Crystal; Space group; Theory; Remark; p-type pinning level above the valence band edge [eV]; n-type doping limit below the CBM [eV]
CuPt2S4; P2/m; r2SCAN with HSE06 band edges; -; 0.15; -0.35
YCuOSe; #129; r2SCAN with HSE06 band edges; -; -0.58; 1.69
cotunnite HfO2; Pnma; r2SCAN with HSE06 band edges; -; 1.22; -0.32
K2Na4Be2O5; #136; r2SCAN with HSE06 band edges; only lower bounds; -0.21; 0.26